First-principles data

According to r²SCAN ΔSCF on r²SCAN+rVV10 geometries, a C atom (bonded to 2 H, O and C; one of 3 alike) of intact adsorbed (3-aminopropyl)triethoxysilane on bare Ru(0001) (coverage 0.63 per nm²) (remark: not checked against measurements) has a core-level C 1s binding-energy shift (relative to C bonded to 2 H, O and C in gaseous APTES, after adding the adsorbate-free surface's work function) of -0.19 eV, an initial-state part of the C 1s shift (relative to C bonded to 2 H, O and C in gaseous APTES, after adding the adsorbate-free surface's work function) of 2.16 eV and a final-state (screening) part of the C 1s shift (relative to C bonded to 2 H, O and C in gaseous APTES, after adding the adsorbate-free surface's work function) of -2.35 eV. At the r²SCAN level, Zr on Si's site near the interface of Hf0.5Zr0.5O2/SiO2 on Si(001) (within amorphous SiO2, 0.8 Å from interface 3 (second SiO2/Hf0.5Zr0.5O2 boundary), 4 O neighbours at the site) (remark: one site in one model; shallow levels aren't counted) shows a stable charge across the gap of Si of 0.00 e.